{"formula": "Ag2SbS3", "sg": "Imm2", "xc": "HSE06", "remark": "doubtful: it relaxed to a cell whose proportions differ from the given one's by over 8%; without LO-TO splitting", "maximum zone-center phonon frequency (no LO-TO splitting) [1/cm]": 359}
{"formula": "LaZnAl3", "sg": "I-4m2", "xc": "r2SCAN", "E_f [eV per atom]": -0.43}